HSE06 on r2SCAN+rVV10 geometries gives tetragonal (P42/nmc) Hf0.5Zr0.5O2 with Ba on 3.12% of the cation sites and compensating vacancies on 1.56% of the O sites (clamped to the polar phase's (001) plane at -2% biaxial strain, in its own lowest orientation, one quasi-random Zr16Hf15BaO63 cell) (remark: not checked against measurements; the tetragonal cell is distorted, and is tetragonal only on average) a highest occupied state relative to that of the polar Pca2_1 film (anion alignment) of 0.01 eV and a CBM relative to the polar Pca21 film's CBM, anion-aligned of -0.02 eV. HSE06 on r2SCAN+rVV10 geometries gives polar Pca2₁ Hf0.5Zr0.5O2 containing Sr on 3.12% of cation sites together with compensating O-site vacancies on 1.56% of O sites (epitaxially strained to the (001) plane of the polar phase at +1% biaxial strain, in its own lowest-energy orientation, single Zr16Hf15SrO63 SQS) (remark: not checked against measurements) a highest occupied state relative to that of the polar Pca2_1 film (anion alignment) of -0.01 eV and a CBM relative to the polar Pca21 film's CBM, anion-aligned of 0.05 eV.